Calculations on the (110) face of Ca4Mg (P-42_1c) (19.9 Å film) with r2SCAN yield an E_vac − EF of 2.6 eV.
With PBEsol, we obtain for the (001) surface of Mn3P (Cmcm) (3.4 Å film) (remark: not the ground state) an E_vac − EF of 4.4 eV.
With r2SCAN+D3(BJ), we obtain for the (110) face of In2PdZr (P4/mmm) (6.8 Å film) an E_vac − EF of 4.2 eV.
With HSEsol, we obtain for a (010)-oriented film of Co2LaZn5 (about 7 Å thick (on the ordered crystal's own axes), with Ga for the outermost Zn) an E_vac − EF of 4.1 eV.
Calculations on the (111) face of BPd6Zn2 (Fm-3m) (18.3 Å film) with r2SCAN yield an E_vac − EF of 4.7 eV.
With optB88-vdW, we obtain for the (11-20) face of B4HfZr (P6/mmm) (9.4 Å film) an E_vac − EF of 4.4 eV.
Calculations on the (0001) face of Sn2Ta (P6_222) (7.4 Å film) with PBEsol yield an E_vac − EF of 4.3 eV.
With HISS, we obtain for the (001) face of cobalt monogermanide (Pnma) (9.1 Å film) an E_vac − EF of 4.6 eV.
With HSE06, we obtain for Fe replacing Mo (FeMo) (next to 2 S and 4 Se) in a sheet of Mo3NbS4Se4 (11.1% Fe) an E_vac − EF of 5.6 eV.
Calculations on the (010) surface of Mn6Co5Ge (Cmmm) (12.1 Å film) with r2SCAN yield an E_vac − EF of 4.3 eV.
Calculations on a (0001)-oriented film of Ni2Sn3 (about 11 Å thick, with Au for the outermost Ni) with SOGGA yield an E_vac − EF of 4.3 eV.
Calculations on the (110) face of CuIn3 (P2_1/m) (10.6 Å film) with r2SCAN+D4 yield an E_vac − EF of 4.0 eV.